Computed values

At the optB88-vdW level, palladium shows a density of states within about 0.2 eV of the Fermi level of 2.233 states/eV per atom, a mean Fermi velocity of 2.756 10⁵ m/s, a shear modulus (Hill average) of 46.72 GPa, a Young's modulus (Hill average) of 128.4 GPa, an elastic constant C11 of 203.5 GPa and an elastic constant C12 of 154.4 GPa. As measured, it has a shear modulus of 43.6 GPa (fcc), a Young's modulus of 123 GPa (polycrystal, 293 K), a C11 of 234.1 GPa (0 K, adiabatic) and a C12 of 176 GPa (fcc, 298 K).
At the r2SCAN level, monoclinic Ta2W3N5 in Cm, #8 (+1.5% isotropic strain within the (010) plane) shows a longest distance from Ta to its first shell of neighbours of 2.253 Å and a strain normal to the (010) plane of -0.895 %.
According to PBE, trigonal Mg4S2SeTe in P3m1, #156 has a static dielectric constant of 7.
At the PBEsol level, tetragonal SrCaZr2O6 in P4/mmm, #123 (remark: doubtful) shows a hole mass (harmonic mean over directions) of 1.242 m_e.
According to LDA, fcc vanadium dihydride has a lowest optical phonon at the zone centre (negative if imaginary) of 1226 cm⁻¹.
According to PBEsol, tetragonal beryllium oxide in P42/mnm, #136 has an electron effective mass of 0.58 electron masses.
According to HSEsol, cubic tin dioxide in Fd-3m, #227 has a computed smallest direct gap of 3.091 eV. In the lab, SnO2 (rutile, P42/mnm) shows a band gap of 3.62 eV (298 K).
At the r2SCAN level, monoclinic SnPb3CGe3 in Cm, #8 shows a density of 7.370 g/cm³, a mean distance to the nearest neighbour of 2.438 Å, a lattice constant a of 8.528 Å, a lattice constant b of 8.577 Å, a lattice constant c of 7.329 Å and a β of the conventional cell of 125.4 °.